Simulation summary

Within HSE06, Bi2NaPb2Rb (P3m1) is found to have a density of 6.756 g/cm³, a mean distance to the nearest neighbour of 3.214 Å, a lattice constant a of 4.673 Å, a lattice constant c of 12.23 Å and a mean distance from the Bi site to its first shell of neighbours of 3.151 Å.
Fe2Ni3PtV2 (I4mm) (in the unit cell of Mn2Fe2PtNi3) was studied in PBEsol, where its magnetic moment equals 0.74 μB/atom.